When a Zn atom (neighbours O at 2.01, 2.03 and 2.07 Å; H at 1.73 Å; nearest metal Zn at 3.06 Å; 1.73 Å from the defect) at an O vacancy holding one H (charge -1; as H on metal; the missing O was bonded to 1 In and 2 Zn; nearest metals Zn at 1.7 Å, In at 1.9 Å, Zn at 2.0 Å, Zn at 3.1 Å and Zn at 3.4 Å) in amorphous In-Zn-O with In:Zn = 1:1 is calculated with LAK ΔSCF on r²SCAN geometries (remark: not checked against measurements; a learned potential made the glass; it may ionize in a larger cell; metals trap two of the electrons, and in HSE06 such forms are almost never as stable as charge +1; without the cell's charged background, about 0.2 eV higher per unit of positive charge), the ΔBE(Zn 2p) relative to the Zn mean in the defect-free film is 0.25 eV.
We ran HSE06 ΔSCF on r²SCAN geometries on a Zn atom (with a share of the trapped electrons; neighbours O at 1.94, 2.08 and 2.11 Å; nearest metal Zn at 2.45 Å; 2.38 Å from the defect) at interstitial H (charge -1; as a hydroxyl; nearest metals Zn at 2.4 Å, Zn at 2.4 Å, Zn at 2.7 Å, Zn at 2.8 Å and Zn at 2.9 Å) in amorphous In-Zn-O with In:Zn = 1:3 (remark: not checked against measurements; a learned potential made the glass; it may ionize in a larger cell; metals trap two of the electrons, and in HSE06 such forms are almost never as stable as charge +1; includes a lasting rearrangement of the glass; without the cell's charged background, about 0.2 eV higher per unit of positive charge) and found that its ΔBE(Zn 2p) relative to the Zn mean in the defect-free film is -0.25 eV.
When Zn on Ga's site next to interstitial Li in β-Ga2O3 (C2/m) (charge 0, on the Ga site with 6 O at 1.94 to 2.07 Å, atom: Zn with 6 O at 1.91 to 2.29 Å and 1 Li at 2.25 Å, part of the defect) is calculated with r²SCAN ΔSCF (remark: such values missed their lab check, which had only other elements), the Zn 2p XPS chemical shift vs. Zn on the Ga site (q = -1) is 0.82 eV, the initial-state contribution to the Zn 2p core-level shift relative to substitutional Zn on the Ga site in charge state -1 is 0.92 eV and the final-state contribution to the Zn 2p core-level shift relative to Zn on the Ga site in charge state -1 is -0.10 eV.
When a Zn atom (with a share of the trapped electrons; neighbours O at 1.92, 2.01 and 2.01 Å; nearest metal In at 2.52 Å; 1.91 Å from the defect) at an O vacancy with one H 3.5 Å away (charge -1; as H on metal; the missing O was bonded to 1 In and 3 Zn; the metals nearest to the vacant site are In at 1.6 Å, Zn at 1.9 Å, Zn at 2.6 Å, Zn at 2.6 Å and Zn at 3.0 Å) in amorphous In-Zn-O with In:Zn = 1:5 is calculated with LAK ΔSCF on r²SCAN geometries (remark: not checked against measurements; a learned potential made the glass; metals trap two of the electrons, and in HSE06 such forms are almost never as stable as charge +1; includes a lasting rearrangement of the glass; without the cell's charged background, about 0.2 eV higher per unit of positive charge), the ΔBE(Zn 2p) relative to the Zn mean in the defect-free film is 0.36 eV.
We ran r²SCAN ΔSCF on the v_Zn defect in ZnSe (charge -2, atom: Zn with 4 Se at 2.38 to 2.49 Å, 3.9 Å from the defect) (remark: such values missed their lab check, which had only other elements) and found that its ΔBE(Zn 2p) vs. defect-free bulk is -0.79 eV, its initial-state component of the zinc 2p XPS chemical shift, referenced to the defect-free host is -0.79 eV and its screening contribution to the Zn 2p binding-energy shift with respect to the pristine crystal is 0.00 eV.
When a Zn atom (neighbours O at 2.08, 2.13, 2.15 and 2.15 Å; H at 1.58 Å; nearest metal Zn at 2.73 Å; 1.58 Å from the defect) at an O vacancy with one H 2.7 Å away (charge -1; as H on metal; the missing O was bonded to 1 In and 3 Zn; the metals nearest to the vacant site are In at 1.4 Å, Zn at 2.2 Å, Zn at 2.4 Å, Zn at 3.0 Å and In at 3.2 Å) in amorphous InGaZnO4 is calculated with LAK ΔSCF on r²SCAN geometries (remark: not checked against measurements; a learned potential made the glass; metals trap two of the electrons, and in HSE06 such forms are almost never as stable as charge +1; includes a lasting rearrangement of the glass; without the cell's charged background, about 0.2 eV higher per unit of positive charge), the ΔBE(Zn 2p) relative to the Zn mean in the defect-free film is 0.15 eV.
We ran HSE06 ΔSCF on a Zn atom (bonded to 4 O at 1.90 to 2.12 Å; 4.0 Å from the defect's centre; 2.1 Å into the amorphous In3GaZn2O8 from the interface) at an O vacancy with added 2 H (charge +4; 0.7 Å into the amorphous HfO2 from the interface) in a stack of a-HfO2-coated a-In3GaZn2O8 (remark: atoms' shifts narrowly missed their lab check; one small model of the interface; includes a wider rearrangement of the stack; the passivant doesn't stay bonded at the defect) and found that its ΔBE (Zn 2p, same atom, with defect minus without) is 0.86 eV.
When a Zn atom (neighbours O at 1.88, 1.97, 1.98 and 1.99 Å; nearest metal Zn at 3.03 Å) in amorphous In-Ga-Zn oxide (In:Ga:Zn = 5:1:3) (defect-free, quenched sample 5) is calculated with r²SCAN ΔSCF (remark: not checked against measurements; a learned potential made the glass), the ΔBE(Zn 2p) relative to the Zn mean in the defect-free film is -0.13 eV.
We ran r²SCAN ΔSCF on a Zn atom (neighbours O at 1.94, 1.95, 2.02 and 2.05 Å; nearest metal Ga at 2.97 Å; 2.21 Å from the defect) at interstitial H (charge +1; as a hydroxyl; nearest metals Zn at 2.2 Å, Zn at 2.6 Å, Ga at 2.7 Å, Ga at 2.8 Å and In at 2.9 Å) in non-crystalline In–Ga–Zn oxide with [In]:[Ga]:[Zn] = 1:2:1 (remark: not checked against measurements; a learned potential made the glass; without the cell's charged background, about 0.2 eV higher per unit of positive charge) and found that its ΔBE(Zn 2p) relative to the Zn mean in the defect-free film is -0.02 eV.
We ran HSE06 ΔSCF on r²SCAN geometries on a Zn atom (with a share of the trapped electrons; neighbours O at 1.94, 1.98 and 2.46 Å; nearest metal Ga at 2.42 Å; 1.51 Å from the defect) at an O vacancy with one H 2.8 Å away (charge -1; as H on metal; the missing O was bonded to 1 Ga and 2 Zn; the metals nearest to the vacant site are Zn at 1.5 Å, Ga at 1.6 Å, Zn at 1.9 Å, Zn at 3.2 Å and Zn at 3.5 Å) in amorphous Ga-Zn oxide (Ga:Zn = 1:5) (remark: not checked against measurements; a learned potential made the glass; metals trap two of the electrons, and in HSE06 such forms are almost never as stable as charge +1; without the cell's charged background, about 0.2 eV higher per unit of positive charge) and found that its ΔBE(Zn 2p) relative to the Zn mean in the defect-free film is 0.22 eV.
When a Zn atom (neighbours O at 1.87, 1.91 and 1.93 Å; nearest metal Zn at 2.79 Å; 2.8 Å from the defect) at an O vacancy (charge +2; the missing O was bonded to 4 Zn; nearest metals Zn at 2.0 Å, Zn at 2.4 Å, Zn at 2.8 Å, Zn at 2.8 Å and Zn at 3.1 Å) in amorphous In-Zn-O with In:Zn = 1:2 is calculated with LAK ΔSCF on r²SCAN geometries (remark: not checked against measurements; a learned potential made the glass; includes a lasting rearrangement of the glass; without the cell's charged background, about 0.2 eV higher per unit of positive charge), the ΔBE(Zn 2p) relative to the Zn mean in the defect-free film is 0.95 eV.
We ran HSE06 ΔSCF on r²SCAN geometries on a Zn atom (neighbours O at 1.84, 1.90 and 1.97 Å; nearest metal Ga at 3.05 Å) in amorphous Ga-Zn-O with Ga:Zn = 1:1 (defect-free, quenched sample 3) (remark: not checked against measurements; a learned potential made the glass) and found that its ΔBE(Zn 2p) relative to the Zn mean in the defect-free film is 0.64 eV.
We ran HSE06 ΔSCF on r²SCAN geometries on a Zn atom (with a share of the trapped electrons; neighbours O at 1.87, 2.00 and 2.49 Å; nearest metal Zn at 2.48 Å; 1.58 Å from the defect) at an O vacancy with one H 3.8 Å away (charge -1; as H on metal; the missing O was bonded to 1 In, 1 Ga and 2 Zn; the metals nearest to the vacant site are Zn at 1.6 Å, In at 1.6 Å, Zn at 2.1 Å, Zn at 2.4 Å and Ga at 2.9 Å) in non-crystalline In–Ga–Zn oxide with [In]:[Ga]:[Zn] = 1:1:4 (remark: not checked against measurements; a learned potential made the glass; it may ionize in a larger cell; metals trap two of the electrons, and in HSE06 such forms are almost never as stable as charge +1; without the cell's charged background, about 0.2 eV higher per unit of positive charge) and found that its ΔBE(Zn 2p) relative to the Zn mean in the defect-free film is 0.00 eV.
We ran PBEsol ΔSCF on r²SCAN geometries on the Ge_Zn defect in zinc-blende ZnS (#216) (charge 0, atom: Zn with 4 S at 2.32 to 2.33 Å, 3.9 Å from the defect) (remark: such values missed their lab check, which had only other elements) and found that its ΔBE(Zn 2p) vs. defect-free bulk is -0.01 eV.
We ran HSE06 ΔSCF on r²SCAN geometries on a Zn atom (with a share of the trapped electrons; neighbours O at 1.97, 2.09 and 2.21 Å; nearest metal Ga at 2.55 Å; 1.3 Å from the defect) at an O vacancy with one H 2.5 Å away (charge -1; as H on metal; the missing O was bonded to 1 Ga and 2 Zn; the metals nearest to the vacant site are Zn at 1.3 Å, Ga at 1.7 Å, Ga at 2.8 Å, Zn at 2.9 Å and Zn at 3.4 Å) in amorphous In-Ga-Zn oxide (In:Ga:Zn = 1:3:6) (remark: not checked against measurements; a learned potential made the glass; metals trap two of the electrons, and in HSE06 such forms are almost never as stable as charge +1; without the cell's charged background, about 0.2 eV higher per unit of positive charge) and found that its ΔBE(Zn 2p) relative to the Zn mean in the defect-free film is -0.01 eV.